Simulation summary

According to DFT-PBEsol, polar Pca2₁ ZrO2 containing Al on 12.5% of cation sites together with compensating O-site vacancies on 3.12% of O sites ((001) layer strained biaxially by +2%, random alloy modelled by a single Zr28Al4O62 SQS, no domain walls, long axis as 1 and polarization direction as 3, fluorite taken as the nonpolar reference) (remark: not checked against measurements; the polar phase is strongly distorted; a more distorted form of the stress-free polar phase is lower) has an elastic tensor component C11 of 191 GPa, an elastic tensor component C22 of 322 GPa, an elastic tensor component C33 of 298 GPa, an elastic tensor component C23 of 113 GPa, an elastic tensor component C13 of 64 GPa and an elastic tensor component C12 of 73 GPa. According to RPBE//r2SCAN+rVV10, the reaction 1/2 Cl2(g) → Cl(surface) on initially bare Si(111), with adatoms and rest atoms (2×2), after adsorbing 11.7 Cl per nm² (1.53 nm² cell) (remark: r2SCAN+rVV10 missed its lab check on metals; a rebuilt layer, which a real surface needn't reach) has a mean reaction energy between zero coverage and this coverage of -1.86 eV and an average ΔE of reaction over the coverage range from 10.4 per nm² to the present coverage of -0.76 eV. According to DFT-r2SCAN, a pair made of an As dopant on a Te site and a P dopant on a Te site in Cd1 Te1 (charge +2, C1 symmetry, further mode above the host's phonon bands: the highest of 4 calculated, largest on a Cd with 3 Te as neighbours) (remark: the defect has a further local mode, which wasn't calculated) has an ω_harm of 180 1/cm. At the rev-vdW-DF2 level, the surface reaction AlH(CH3)2(ads) → AlH(CH3)(ads) + CH3(ads) on Al/Rh-terminated RhAl(110) with preadsorbed Rh at a coverage of 15.8 nm⁻² (1.01 nm² surface supercell) (remark: this method missed its lab check on clean surfaces' barriers; a bond is so stretched that an adsorbate may be little more than its pieces; a pose with a barely broken bond is lower; an adsorbed state may be short-lived; the barrier may be far too high, as the top wasn't joined to the reactant; no saddle, as the path falls straight to the products) shows an energy of the highest point on the proposed reaction path with respect to the isolated adsorbed products of 0.73 eV. At the r2SCAN on r2SCAN+rVV10 geometries level, intact adsorbed AlEt3 on bare anatase TiO2(101) (coverage 0.86 per nm²) (remark: at best metastable, as a reacted form is lower) shows a ΔE_vac relative to the adsorbate-free surface of -0.10 eV. According to DFT-HSE06, a pair made of a N dopant on an O site and a Zr dopant on a Si site in α-quartz SiO2 (charge +2, spin 1/2, about C1 symmetry, nucleus: O with 1 N at 1.32 Å, 1 Si at 1.74 Å and 1 Zr at 2.89 Å, 1.32 Å from the atom with the most spin) has a spin-up minus spin-down p occupation in the atom's PAW sphere of 0.234 electrons. According to r2SCAN+rVV10, a Mo atom (in Cl2MoO2; bonded to 2 O and 2 Cl, and to Ge of the surface) of reacted MoO2Cl2 (inserted into a surface Ge-Ge bond) on H-covered Ge(100)-p(2×1) with all dimers doubly occupied (one H per dimer Ge) (at a coverage of 0.78/nm²) (remark: other products may be lower) has a d_min(Mo–O) of 1.67 Å, a longest Mo–O bond length of 1.81 Å, a d_min(Mo–Cl) of 2.31 Å, a longest Mo–Cl bond length of 2.35 Å, a d(Mo–Ge_surf) of 2.64 Å and a height h above the top non-H atom of the adsorbate-free slab of 2.3 Å. According to CCSD(T)//ωB97X-D3(BJ), the gas-phase dissociative ionization e⁻ + Hf(NMe2)(OH)3 → Hf(NMe2)(OH)2⁺ + OH + 2 e⁻ (remark: not checked against measurements) has a minimum energy thermochemically required for the reaction at 0 K of 11.61 eV.